Within DFT-LDA, Sc6P2Te3S (P-1) is found to have a density of states within about 0.4 eV of the Fermi level of 0.476 states/eV per atom. Within GGA-PBEsol, Rh4CuAl3 (Pmmm) is found to have a density of states within about 0.4 eV of the Fermi level of 0.409 states/eV per atom. Within GGA-PBEsol, a neutral Au vacancy (5-fold site) in Y2Au3AgGa4 (P-4m2) (30-atom cell) is found to have a density of states within about 0.4 eV of the Fermi level of 0.510 states/eV per atom. A Ni_Fe center in CoCrFeO4 (Imma) (1 in 4) was studied in HSE (remark: not the ground state; doubtful: the run may have ended in a false, metastable or unconverged electronic or spin state), where its density of states within about 0.4 eV of the Fermi level equals 0.061 states/eV per atom, its spin polarisation near the Fermi level equals 97.50 % and its net spin moment of the cell equals 36 μB. Within optB88-vdW, a Sb_Si center in Sc3MnAl3Si2 (P31m) (1 in 6) (remark: not the ground state) is found to have a density of states within about 0.4 eV of the Fermi level of 0.535 states/eV per atom, a spin polarisation near the Fermi level of -41.66 % and a largest spin moment on one atom of 1.514 μB. TiAgZn6 (P4/mmm) was studied in HSE, where its density of states within about 0.4 eV of the Fermi level equals 0.282 states/eV per atom. Within HSEsol, Nb2Mo2AlC3 (P63/mmc) is found to have a density of states within about 0.4 eV of the Fermi level of 0.355 states/eV per atom. A Ba_La center in LaTi2Rh2 (I4/mmm) (1 in 5) was studied in GGA-PBEsol, where its density of states within about 0.4 eV of the Fermi level equals 0.907 states/eV per atom. A Nb_Ti center in Ti2CAs (R-3m) (1 in 14) was studied in GGA-PBEsol, where its density of states within about 0.4 eV of the Fermi level equals 0.632 states/eV per atom. Al substituting for Sn in La2SnGe2 (P4/mbm) (1 in 6) was studied in HISS, where its density of states within about 0.4 eV of the Fermi level equals 0.337 states/eV per atom. Within optB88-vdW, a Ge_Pd center in TiPd2 (I4/mmm) (1 in 18) is found to have a density of states within about 0.4 eV of the Fermi level of 0.589 states/eV per atom. Within AM05, a Cd_Ag center (site 2 of 2) in MgAg2AsS4 (I-4) (1 in 8) is found to have a density of states within about 0.4 eV of the Fermi level of 0.242 states/eV per atom. A Fe_Mo center (next to 2 S and 4 Se) in a sheet of NbMo3S4Se4 (16.7% Fe) was studied in TASK (remark: doubtful: the average over energy may be far from the value at the Fermi level itself, and can even change the other way), where its density of states within about 0.4 eV of the Fermi level equals 0.219 states/eV per atom. A F_N center in δ-WN (25% F) was studied in vdW-DF-cx, where its density of states within about 0.4 eV of the Fermi level equals 0.446 states/eV per atom. Ta3Cr8Ga (P3m1) was studied in r2SCAN-L, where its density of states within about 0.4 eV of the Fermi level equals 0.805 states/eV per atom. Within HSE, a neutral Sc-on-In antisite in ScIr2In (Fm-3m) (32-atom cell) (remark: doubtful: the average over energy may be far from the value at the Fermi level itself, and can even change the other way) is found to have a density of states within about 0.4 eV of the Fermi level of 0.143 states/eV per atom.